DFT-PBEsol gives a (0 0 1) slab of ZrCd (P4/nmm, tetragonal) (8.9 Å thin film) a density of states within about 0.2 eV of the Fermi level of 1.353 states/eV per atom. PET-OMat-S (machine-learned potential) gives BaSrIrGa (Cm) a volume of 34.6 Å³/atom. DFT-r2SCAN predicts that the neutral oxygen interstitial ($\mathrm{O_{i}}$) in Ti$_{3}$PtSe$_{6}$ (R$\bar{3}$, rhombohedral) (30-atom supercell, referenced to the pure elements) has a defect formation energy of -1.09 eV. DFT-HSE06 gives Cs3ReO4 (I-42m) a calculated smallest direct gap of 3.309 eV. AM05 predicts that the (010) surface of Cs2Ge3Te5 (C2/m) (4.3 Å film) (remark: doubtful: it includes the strain energy of another functional's geometry) has a surface energy of 0.16 J/m2. PET-OMat-S (machine-learned potential) predicts that a neutral Rh interstitial in La6RhSn2 (P31m) (27-atom cell, from the pure elements) (remark: doubtful: it relaxed to a cell whose proportions differ from the given one's by over 8%) has a defect formation energy of -1.18 eV. DFT-r2SCAN predicts that Br substituting for Se (site 1 of 8) in a sheet of HfTa2TiSe8 (1 in 32) has a work function of 5.21 eV. PET-OMat-S (machine-learned potential) predicts that P substituting for Te in PtTe (R-3m) (1 in 26) (remark: doubtful: it includes the strain energy of another functional's geometry) has a substitution energy of 0.19 eV. MACE-MPA-0 (machine-learned potential) gives chlorine replacing bromine ($\mathrm{Cl_{Br}}$) (4-fold site) in CsAg$_{2}$Br$_{3}$ (Cmcm, orthorhombic) (substituted fraction x = 1/12) a substitution energy of -0.12 eV. DFT-HSE06 predicts that the (010) surface of Cu2GeO3 (Cc) (10.6 Å film) has a surface energy of 0.86 J/m2. DFT-r2SCAN predicts that HgSb$_{2}$SeSCl$_{2}$ (Cm, monoclinic) has a hole mass (harmonic mean over directions) of 0.459 m_e and a highest zone-centre vibration of the computed cell of 307.2 cm⁻¹. DFT-HSE06 predicts that a (11$\bar{2}$0) slab of LaYAsSb (R3m, rhombohedral) (6.5 Å thin film) has an ionization energy of 3.77 eV. DFT-r2SCAN gives iron replacing molybdenum ($\mathrm{Fe_{Mo}}$) (next to 4 Mo and 4 W) in WMo$_{3}$ (Fm$\bar{3}$m, cubic) (doped with 4.17% iron) (remark: doubtful: the moment doesn't fit the electron count, so bands are partly filled on this k-mesh) a net spin moment of the cell of 3.047 μB and a largest spin moment on one atom of 2.916 μB. DFT-r2SCAN gives a (1 0 0) slab of LaHfNbN$_{3}$ (P2$_{1}$/m, monoclinic) (16.7 Å thin film) a surface energy of 2.23 J/m2. DFT-r2SCAN gives mercury replacing zinc ($\mathrm{Hg_{Zn}}$) in MgLaZnIn (F$\bar{4}$3m, cubic) (substituted fraction x = 1/8) a substitution energy of -0.45 eV. AM05 gives Nb$_{2}$TiVO$_{8}$ (Cmmm, orthorhombic) a calculated band gap of 0.00 eV. DFT-PBEsol predicts that a neutral W vacancy (next to 4 Ti and 4 W) in TiTaW2 (F-43m) (32-atom cell) has a density of states within about 0.4 eV of the Fermi level of 1.109 states/eV per atom. MVS predicts that BaLaPd$_{2}$Sb$_{2}$ (P$\bar{3}$m1, trigonal) (remark: doubtful) has a density of states within about 0.4 eV of the Fermi level of 0.326 states/eV per atom. DFT-PBEsol gives GdBiO$_{4}$ (P2$_{1}$/c, monoclinic) an energy of formation of -2.05 eV/atom. DFT-PBEsol gives Er substituting for Hf (site 2 of 2) in TiHf2NbO8 (Pmm2) (1 in 4) a density of states within about 0.4 eV of the Fermi level of 0.359 states/eV per atom, a spin polarisation near the Fermi level of -48.53 %, a net spin moment of the cell of 2.689 μB and a largest spin moment on one atom of 2.677 μB. PET-OMat-S (machine-learned potential) predicts that Hf$_{3}$NbAg$_{4}$Ge$_{8}$ (I4mm, tetragonal) has an energy of formation of -0.24 eV/atom. DFT-PBEsol gives Ba2Cu4Zn5 (C2/m) a calculated band gap of 0.00 eV. DFT-PBEsol predicts that a neutral Se vacancy (next to 1 Ag, 1 Mn and 2 Sn) in AgMnSnSe4 (Imma) (28-atom cell, from the pure elements) has a defect formation energy of 1.79 eV. MACE-MPA-0 (machine-learned potential) gives the (11-20) surface of SrMgIrO6 (P312) (10.4 Å film) a surface energy of 0.46 J/m2.